Simulation summary

HSE06 hybrid DFT predicts that Rb2Sn2O3 [Cmcm] has a calculated least direct gap of 2.26 eV.
r2SCAN meta-GGA predicts that YWO4Br [C2/m] has a calculated least direct gap of 2.95 eV.
r2SCAN meta-GGA gives K3SbO4 [P2/c] a calculated least direct gap of 2.82 eV.
HSE06 hybrid DFT predicts that Cs4Sn2(O2)F10 [C2/m] has a calculated least direct gap of 5.14 eV.